We ran LAK on r2SCAN geometries on an O atom (bonded to 1 In, 1 Ga and 2 Zn; 3.87 Å from the defect) at an O vacancy holding one H (charge -1; as H on metal; the missing O was bonded to 3 In and 1 Zn; nearest metals In at 1.7 Å, Zn at 2.1 Å, In at 2.5 Å, In at 2.6 Å and In at 3.4 Å) in amorphous In-Ga-Zn oxide (In:Ga:Zn = 5:1:3) (remark: such values missed their lab check; a learned potential made the glass; it may ionize in a larger cell; metals trap two of the electrons, and in HSE06 such forms are almost never as stable as charge +1; the sign means little, as η is near 1) and found that its nuclear quadrupole coupling constant C_Q of ¹⁷O is -2.46 MHz.
We ran PBEsol + dilute-defect thermodynamics with r2SCAN vibrations on a Lu-on-Al antisite defect in cubic Al-Lu compound Al2Lu in Fd-3m, cubic (remark: not checked against measurements) and found that its log10 of the equilibrium defect concentration per lattice site at 400 °C in the stoichiometric crystal is -10.1, its log10 ceq (per lattice site) at 400 °C, Al-rich by 0.2 at.% is -17.4 and its log10 ceq (per lattice site) at 400 °C, Lu-rich by 0.2 at.% is -2.7.
We ran RPBE//r2SCAN+rVV10 on the reaction Si2H5* + H* → SiH2* + SiH4(g) (elimination from an adsorbed fragment; the group's SiH3 leaves with the other site's H, and its Si atom bonds to that site) at two bonded surface atoms (Si-Si2H5 and Si-H) on otherwise H-covered Si(110) (1.25 nm² cell) (remark: not checked against measurements; a lower path may exist) and found that its energy barrier is 2.87 eV and its reverse energy barrier from the product state before desorption is 1.53 eV.
We ran r2SCAN on r2SCAN+rVV10 geometries on a Cl atom (bonded to Ti, and to Ir of the surface; one of 2 alike) of intact adsorbed TiCl4 on Ir(111)-(2×2)-O (θ = 1/4, fcc sites) (surface coverage 0.98 nm⁻²) and found that its ground-state Bader charge of Cl is -0.47 e, its Bader charge on Cl in the core-hole state, including the charge of the hole is 0.02 e and its Bader electrons gained by the adsorbate upon core-hole creation (overestimates the charge transfer) is 0.61.
When Na-In co-doped wurtzite ZnO with 8.33% Na and 8.33% In on the cation sites (σ = 0, single SQS configuration, Zn40Na4In4O48) is calculated with DFT-r2SCAN (remark: the same calculation in HSE06 missed its lab check), the calculated energy band gap (counting any defect levels) is 0.86 eV.
We ran rev-vdW-DF2 on solid Mo(C11H19N2)2(NtBu)2 (C11H19N2 has SMILES CC(C)(C)c1cc(C(C)(C)C)[n-]n1) (P21/c molecular crystal with 4 formula units in the primitive unit cell) and found that its ρ is 1.175 g/cc and its lattice parameter (unique axis) is 10.833 Å.
When the reaction Mo(cht)(CO)3 → Mo(cht)(CO)2* + CO* (Mo(cht)(CO)3 = tricarbonyl(cycloheptatriene)molybdenum) at a full inhibitor layer of pyridine (bound by pyridine → C5H4N* + ½ H2; 4.6 per nm²), less one molecule per cell, on bare Mo(110) (1.54 nm² cell) is calculated with rev-vdW-DF2//r2SCAN+rVV10 (remark: not checked against measurements; from a constrained structure, not a true saddle; the inhibitors move aside, over an unknown barrier; the top may be a constrained point on the way into the layer), the energy of the transition state with respect to the separated reactants is 0.92 eV and the transition-state destabilization by the inhibitor (positive if raised), inhibited minus uninhibited surface at their respective best sites is 5.86 eV.
We ran LAK on r2SCAN geometries on an In atom (bonded to 6 O; 3.99 Å from the defect) at interstitial H (charge -1; as H on metal; nearest metals In at 1.9 Å, In at 1.9 Å, In at 3.1 Å, Zn at 3.1 Å and Zn at 3.2 Å) in amorphous In-Zn oxide (In:Zn = 1:2) (remark: such values missed their lab check, which had only other elements; a learned potential made the glass; usually not the lowest form at this charge) and found that its nuclear quadrupole interaction constant C_Q(¹¹⁵In) is 324 MHz.